Calculations on the point defect Pb_{Sb} (site 3 of 3) in Pt2 Sb3 Sn1 [Pm, #6] (4.17% Pb) with optB88-vdW yield a mean density of states in a window of roughly ±0.4 eV centred on EF of 0.291 states/eV per atom.